DFT results

Calculations on an isolated slab with 5 metal-atom layers built from bulk ferroelectric Pca21 Hf₀.₅Zr₀.₅O₂ in the (111) orientation (P_s along c, interleaved Hf and Zr atomic layers, double-sided H₂O adsorption, 1 per side per 45 Å² cell) with r2SCAN+rVV10 (remark: not checked against measurements; includes the effect of the field from its faces' net charge) yield an excess stress per face along the cell's 7.14 Å edge (positive if tensile) of 1.17 N/m, an excess stress per face perpendicular to the cell's 7.14 Å edge (positive if tensile) of 1.23 N/m and a magnitude of the shear excess stress per face along the cell's 7.14 Å edge of 0.31 N/m.
Calculations on an O atom (bonded to 2 In and 2 Zn; 2.62 Å from the defect) at interstitial H (charge -1; as H on metal; nearest metals In at 1.8 Å, Zn at 1.9 Å, In at 2.3 Å, Ga at 2.5 Å and Zn at 3.4 Å) in a-In–Ga–Zn–O with cation ratio In:Ga:Zn = 5:1:3 with HSE06 on r2SCAN geometries (remark: such values missed their lab check; a learned potential made the glass; usually not the lowest form at this charge) yield a quadrupole coupling C_Q of ¹⁷O of 2.62 MHz.
With transition-state theory on rev-vdW-DF2//r2SCAN+rVV10, we obtain for the reaction Ru(tmm)(CO)3 → Ru(tmm)(CO)2* + CO (Ru(tmm)(CO)3 = tricarbonyl(trimethylenemethane)ruthenium) at a full inhibitor layer of HCOOH (bound by HCOOH + OH* → CHO2* + H2O; 4.1 per nm²) on amorphous SiO₂ with 4.1 OH/nm² (1.45 nm² slab cell, gas phase at 10 Pa) (remark: not checked against measurements; an unconfirmed saddle; one patch of a glass that a learned potential made; the slab has a lower form; with estimated vibrations) a Arrhenius activation energy of the reaction from the adsorbed state (250 °C) of 1.77 eV, a log10 of the rate constant of the reaction from the adsorbed state in s⁻¹ (250 °C) of -5.1, a log10 of the reverse rate constant in s⁻¹ (250 °C) of 11.9 and a log10 of the reaction probability per collision (250 °C) of -19.3.
Calculations on a Ga atom (neighbours O at 1.87, 1.90, 1.92 and 2.02 Å; H at 1.67 Å; nearest metal Zn at 2.92 Å; 1.68 Å from the defect) at an O vacancy holding one H (charge +1; as H on metal; the missing O was bonded to 3 In and 1 Ga; nearest metals Ga at 1.7 Å, In at 2.3 Å, In at 2.6 Å, In at 2.7 Å and In at 3.3 Å) in a-In–Ga–Zn–O with cation ratio In:Ga:Zn = 3:1:1 with HSE06 ΔSCF on r2SCAN geometries (remark: not checked against measurements; a learned potential made the glass; without the cell's charged background, about 0.2 eV higher per unit of positive charge) yield a core-level Ga 2p binding-energy shift (relative to its element's mean in the defect-free film) of -0.07 eV.
With harmonic transition-state theory on optB88-vdW//rev-vdW-DF2, we obtain for the reaction Ru(dmbd)(CO)3* → Ru(CH3C(CH)C(CH2)CH3)(CO)3* + H* on Ru(0001) precovered with 7.5 O per nm² (1.59 nm² cell, dmbd: 2,3-dimethylbutadiene) (remark: the same calculation in rev-vdW-DF2 missed its lab check on clean surfaces' barriers; may be too fast, as any rise to the separated fragments isn't counted) a log10 of the reaction probability per collision from the gas (300 °C, if the layer doesn't block it) of 0.0.
Calculations on the gas-phase dissociative ionization e⁻ + CF3COMe → CH3C(O)CF2 + F⁺ + 2 e⁻ (parent molecule: 1,1,1-trifluoroacetone) with B2GP-PLYP-D3(BJ)//ωB97X-D3(BJ) (remark: this method's mean absolute error is over its lab check's limit) yield a thermochemical threshold energy at 0 K of 22.28 eV.
Calculations on the bimolecular gas-phase addition step SiH₄ + VOCl₃ → V(SiH₃)(OH)Cl₃ with ωB97M-V//ωB97X-D3(BJ) yield a Eckart tunneling factor at the highest transition state (100 °C) of 6.4, a Eckart tunneling factor at the highest transition state (200 °C) of 2.7, a Eckart tunneling factor at the highest transition state (300 °C) of 1.9 and a Eckart tunneling factor at the highest transition state (400 °C) of 1.6.
Calculations on sulfur atom replacing rhodium at the Σ3 [11̄0](112) symmetric tilt grain boundary in RhAl of CsCl type (optimal segregation site, A = 0.87 nm² per solute atom) with r2SCAN yield a shortest S-Rh distance from the solute of 2.31 Å, a shortest S-Al distance from the solute of 2.39 Å, a Bader charge of the S solute of -1.39 e and a Voronoi volume of the S solute of 14.3 Å³.
With r2SCAN, we obtain for a Ga atom (neighbours O at 1.88, 1.92, 1.94 and 2.11 Å; H at 1.67 Å; nearest metal In at 3.00 Å; 1.67 Å from the defect) at an O vacancy holding one H (charge -1; as H on metal; the missing O was bonded to 3 In and 1 Ga; nearest metals In at 2.0 Å, Ga at 2.1 Å, In at 2.5 Å, In at 3.3 Å and In at 3.6 Å) in amorphous In-Ga oxide (In:Ga = 3:1) (remark: not checked against measurements; a learned potential made the glass; it may ionize in a larger cell; metals trap two of the electrons, and in HSE06 such forms are almost never as stable as charge +1; includes a lasting rearrangement of the glass; without the cell's charged background, about 0.2 eV higher per unit of positive charge; with the core hole its sign may differ) an initial-state Ga 1s binding-energy shift (relative to its element's mean in the defect-free film) of 0.46 eV and an initial-state Ga 1s binding-energy shift (relative to the same atom without the defect) of 0.07 eV.
With TASK on r2SCAN geometries, we obtain for ZnO (P63mc) with Nb on 2.08% of the Zn sites (8.8×10²⁰ cm⁻³) (periodic array of neutral dopants, at the undoped r2SCAN lattice, site symmetry m, no spin-orbit coupling) (remark: the same calculation in HSE06 missed its lab check; another form is close in energy, and other methods may prefer it; dopant states pin the Fermi level, so the carrier count is an estimate) a rise of the absorption edge (undoped host with as many electrons in rigid bands) of 1.429 eV, an optical effective mass (undoped host with as many electrons in rigid bands) of 0.482 m_e and a unscreened plasma energy (undoped host with as many electrons in rigid bands) of 2.03 eV.
Calculations on gaseous Hf(tBu)(OMe)3 with PBE0-D3(BJ) yield a dipole moment of 1.96 D, a HOMO energy of -6.03 eV, a calculated HOMO-LUMO gap of 5.68 eV, a zero-point energy of 638.9 kJ/mol, a standard entropy at 298 K of 593 J/(mol K) and a harmonic wavenumber of the strongest infrared band of 1225 cm-1.
Calculations on the reaction Mo(C6H6)2 → C12H11Mo* + H* (by C-H scission, on the surface's metal atoms) at a full inhibitor layer of acetylacetone (enol) (bound by Hacac → C5H7O2* + ½ H2; 3.4 per nm²), less one molecule per cell, on bare (100) face of TiN (1.78 nm² slab cell, gas phase at 10 Pa) with transition-state theory on r2SCAN+rVV10 (remark: not checked against measurements; from a constrained structure, not a true saddle; its electronic state is in doubt; with estimated vibrations) yield a log10 of the prefactor of the reaction from the adsorbed state in s⁻¹ (250 °C) of 12.7 and a log10 of the rate constant of the reaction from the adsorbed state in s⁻¹ (250 °C) of -15.1.
Calculations on the electron-induced dipolar dissociation of gaseous TaOBr₂ into Br⁻ and TaOBr⁺ with CCSD(T)//ωB97X-D3(BJ) (remark: not checked against measurements) yield a thermochemical threshold energy at 0 K of 9.12 eV.
Calculations on the gas-phase ligand exchange Ga(CH3)3 + Al(CH3)2Cl → Ga(CH3)2Cl + Al(CH3)3 with collision-limit rate theory on CCSD(T)//ωB97X-D3(BJ) (remark: not checked against measurements; no saddle was found, and the real rate may be far lower) yield a log10 of an upper bound on the rate constant in cm³ molecule⁻¹ s⁻¹ (100 °C, high-pressure limit) of -13.3, a log10 of an upper bound on the rate constant in cm³ molecule⁻¹ s⁻¹ (200 °C, high-pressure limit) of -12.5, a log10 of an upper bound on the rate constant in cm³ molecule⁻¹ s⁻¹ (300 °C, high-pressure limit) of -11.9 and a log10 of an upper bound on the rate constant in cm³ molecule⁻¹ s⁻¹ (400 °C, high-pressure limit) of -11.5.
With B2GP-PLYP-D3(BJ)//ωB97X-D3(BJ), we obtain for the reaction InCl₂(OH₂)(g) + e⁻ → InCl₂⁻(g) + H₂O⁺(g) + e⁻ (remark: not checked against measurements) a thermochemical threshold energy at 0 K of 9.72 eV.
With rev-vdW-DF2//r2SCAN+rVV10, we obtain for the removal of one surface atom as AlBr2(g) on initially clean Al(111) after adsorption of 7.3 Br atoms per nm² (surface area of 0.83 nm² per cell) (remark: not checked against measurements; a rebuilt layer, which a real surface needn't reach; an upper bound) a removal energy (at the easiest site found, with any ligands taken from the surface) of 2.17 eV.
Calculations on the gas-phase reaction Ir(acac)(cod) → Ir(CH3)(cod) + CH3C(O)CHCO (acac: acetylacetonate, cod: 1,5-cyclooctadiene) with r2SCAN-D4//PBE0-D3(BJ) (remark: not checked against measurements) yield a reaction enthalpy at 298 K of 313.9 kJ/mol.
With HSE06, we obtain for B2 YCd (space group Pm-3m) (r2SCAN structure) a ballistic conductance per area (across the (001) plane) of 0.520 ×10¹⁵ S/m², a ballistic conductance per area (across the (110) plane) of 0.591 ×10¹⁵ S/m² and a ballistic conductance per area (across the (111) plane) of 0.605 ×10¹⁵ S/m².
With ωB97M-V//ωB97X-D3(BJ), we obtain for the reaction TiF₃Cl⁺(g) → TiF₂Cl(g) + F⁺(g) (remark: not checked against measurements) a dissociation energy at 0 K of 10.81 eV.
Calculations on the gas-phase ion-pair formation e⁻ + SiHMe2Cl → SiMe2Cl⁺ + H⁻ + e⁻ with r2SCAN-D4//ωB97X-D3(BJ) (remark: not checked against measurements) yield a thermochemical threshold energy at 0 K of 9.89 eV.
With harmonic transition-state theory on rev-vdW-DF2, we obtain for the reaction SiBr3CH3* → SiBr2CH3* + Br* on Mo(110) (remark: this method missed its lab check on barriers; further bonds break past the saddle) a log10 of the forward rate constant in s⁻¹ (200 °C) of 12.9, a log10 of the forward rate constant in s⁻¹ (300 °C) of 12.9, a log10 of the forward rate constant in s⁻¹ (400 °C) of 12.9, a log10 of the backward rate constant in s⁻¹ (300 °C, per site at unit coverages) of 0.3 and a log10 of the reaction probability per collision from the gas (300 °C) of 0.0.
Calculations on HfCl4 adsorbed on a full inhibitor layer of benzenethiol (bound by PhSH + OH* → C6H5S* + H2O; 4.2 per nm²), less one molecule per cell, on amorphous HfO₂ with 6.7 OH/nm² (A = 1.19 nm² per cell) with rev-vdW-DF2//r2SCAN+rVV10 (remark: not checked against measurements; one patch of a glass that a learned potential made) yield a molecular adsorption energy (negative if bound) of -0.99 eV.
With ωB97M-V//r2SCAN+rVV10, we obtain for the reaction O-H* + SiMe2Cl2 → O-SiMe2Cl* + HCl (SiMe2Cl2 = dichlorodimethylsilane) on amorphous Al₂O₃ with 7.2 OH/nm² (A = 1.11 nm² per cell) (remark: not checked against measurements; one patch of a glass that a learned potential made; the slab has a lower form) a reaction energy (from the separated reactants to the separated products) of -0.62 eV.
With r2SCAN ΔSCF on r2SCAN+rVV10 geometries, we obtain for a Cl atom (bonded to Si of the surface; Cl-surface Si 2.05 Å) of the adsorbed product of the step HfCl3* → HfCl2* + Cl* (earlier: HfCl4 dissociates at its bond to Cl) on pristine β-Si₃N₄(0001) (adsorbed at an areal density of 0.67/nm²) (remark: not checked against measurements; the surface is metastable, as it has a lower form; the product may have lower forms) a core-level Cl 2p3/2 binding-energy shift (relative to Cl bonded to Hf in gaseous HfCl4) of -2.22 eV, an initial-state part of the Cl 2p3/2 shift (relative to Cl bonded to Hf in gaseous HfCl4) of -1.28 eV and a final-state (screening) part of the Cl 2p3/2 shift (relative to Cl bonded to Hf in gaseous HfCl4) of -0.94 eV.